Computed values

Q: What does r²SCAN give for Mg3MnAu12 (P4/mmm, tetragonal)?
A: The abs(m_spin) on Mn (SOC) is 4.40 Bohr magnetons.

Q: What does r²SCAN give for Sc3Co2Pt (P4/mmm)?
A: The abs(m_spin) on Co (SOC) is 1.32 Bohr magnetons and the total spin magnetic moment with spin-orbit coupling is 0.99 μB per formula unit.

Task: estimate the r2SCAN+U result for CaU(PO4)2 (Pnma).
Answer: abs(m_spin) on U (SOC) 1.60 Bohr magnetons and total spin magnetic moment with spin-orbit coupling 1.88 μB per formula unit

Task: estimate the r²SCAN result for Fe3Pd4Au (Pmma, orthorhombic).
Answer: abs(m_spin) on Fe (SOC) 3.38 Bohr magnetons, abs(m_spin) on Pd (SOC) 0.32 Bohr magnetons and total spin magnetic moment with spin-orbit coupling 11.08 μB per formula unit

Q: What does r²SCAN give for Li4Pa3ZrSe8 (R-3m)?
A: The abs(m_spin) on Pa (SOC) is 1.20 Bohr magnetons and the abs(m_spin) on Zr (SOC) is 0.69 Bohr magnetons.

Task: estimate the r2SCAN+U result for CuMnAu2O6 (C2/c, monoclinic).
Answer: abs(m_spin) on Cu (SOC) 0.61 Bohr magnetons and abs(m_spin) on Mn (SOC) 2.77 Bohr magnetons

Q: What does r2SCAN+U give for Ba2ScWO6 (R-3m, rhombohedral)?
A: The abs(m_spin) on W (SOC) is 0.40 Bohr magnetons.

Q: What does r2SCAN+rVV10 give for Sr2MnSbSe5 (Cmc21, orthorhombic)?
A: The abs(m_spin) on Mn (SOC) is 3.89 Bohr magnetons and the total spin magnetic moment with spin-orbit coupling is 4.07 μB per formula unit.

Task: estimate the r²SCAN result for Zr3Co2Au (P4/mmm).
Answer: abs(m_spin) on Co (SOC) 1.57 Bohr magnetons

Q: What does r²SCAN give for Ca2RhIrSb2 (Ibam, orthorhombic)?
A: The abs(m_spin) on Rh (SOC) is 0.22 Bohr magnetons.

Task: estimate the r²SCAN result for Zr10FeSb5 (I422, tetragonal).
Answer: abs(m_spin) on Fe (SOC) 2.79 Bohr magnetons and total spin magnetic moment with spin-orbit coupling 0.00 μB per formula unit

Task: estimate the r²SCAN result for Ba6AuIn2 (P21/c, monoclinic).
Answer: abs(m_spin) on In (SOC) 0.25 Bohr magnetons and total spin magnetic moment with spin-orbit coupling 1.18 μB per formula unit

Q: What does r²SCAN give for CuMnIrS4 (Imma, orthorhombic)?
A: The abs(m_spin) on Mn (SOC) is 3.27 Bohr magnetons and the total spin magnetic moment with spin-orbit coupling is 3.06 μB per formula unit.

Q: What does r²SCAN give for Ta2CrRu5B2 (P4/mbm, tetragonal)?
A: The abs(m_spin) on Cr (SOC) is 2.11 Bohr magnetons and the total spin magnetic moment with spin-orbit coupling is 1.66 μB per formula unit.

Q: What does r²SCAN give for Cs3ReF8 (P63mc, hexagonal)?
A: The abs(m_spin) on Re (SOC) is 0.95 Bohr magnetons and the total spin magnetic moment with spin-orbit coupling is 1.97 μB per formula unit.

Task: estimate the r²SCAN result for WFe2Zn (Fm-3m, cubic).
Answer: abs(m_spin) on Fe (SOC) 2.40 Bohr magnetons

Q: What does r2SCAN+U+rVV10 give for VRe2O9 (Cmc21)?
A: The abs(m_spin) on V (SOC) is 0.67 Bohr magnetons.

Q: What does r²SCAN give for Na5Np3O12 (P-62m, hexagonal)?
A: The abs(m_spin) on Np (SOC) is 0.55 Bohr magnetons.

Task: estimate the r²SCAN result for Lu5Os2O12 (C2/m, monoclinic).
Answer: abs(m_spin) on Os (SOC) 0.66 Bohr magnetons

Q: What does r²SCAN give for Cm4Zr3TiO14 (R-3m, rhombohedral)?
A: The absolute local spin moment on curium including SOC is 6.17 Bohr magnetons.

Task: estimate the r²SCAN result for PdAuF5 (C2/c, monoclinic).
Answer: abs(m_spin) on Pd (SOC) 0.51 Bohr magnetons and abs(m_spin) on Au (SOC) 0.32 Bohr magnetons

Q: What does r²SCAN give for PdTa4S8 (P63/mmc, hexagonal)?
A: The abs(m_spin) on Pd (SOC) is 0.45 Bohr magnetons and the total spin magnetic moment with spin-orbit coupling is 1.14 μB per formula unit.

Task: estimate the r2SCAN+U result for Ni3TiSn2(PO4)6 (R3, rhombohedral).
Answer: abs(m_spin) on Ni (SOC) 1.71 Bohr magnetons and total spin magnetic moment with spin-orbit coupling 2.00 μB per formula unit

Q: What does r2SCAN+U give for MnSnF6 (Fm-3m, cubic)?
A: The abs(m_spin) on Mn (SOC) is 4.27 Bohr magnetons.